Task: estimate the PBEsol ΔSCF on r²SCAN+rVV10 geometries result for a Bi atom (bonded to 3 N) of gaseous tris(dimethylamido)bismuth (Bi(NMe2)3) (free gas-phase molecule) (remark: its lab check passed, but lacked some of these elements; its calibration, in a metal, may not carry over).
Answer: bismuth 4f7/2 ionisation energy referred to the vacuum level and calibrated against one measured line 163.71 eV

Task: estimate the PBEsol ΔSCF on r²SCAN+rVV10 geometries result for a Bi atom (bonded to 3 C) of gaseous trimethylbismuth (BiMe3) (free gas-phase molecule) (remark: its lab check passed, but lacked some of these elements; its calibration, in a metal, may not carry over).
Answer: bismuth 4f7/2 ionisation energy referred to the vacuum level and calibrated against one measured line 163.43 eV